Computed values

freestanding corundum-type Ga2O3 (α phase, R-3c) nanosheet with (0001) faces and a thickness of 6 cation layers, Miller indices referred to a 5.0 × 5.0 × 13.4 Å cell, 2 H2O adsorbed per 22 Å² surface cell on each side | PBEsol on r2SCAN+rVV10 geometries (remark: not checked against measurements) | energy relative to the bulk β (C2/m) phase and free H2O at 0 K -96.0 meV per cation | energy of the crystal that it was cut from relative to the bulk β (C2/m) phase 24.7 meV per cation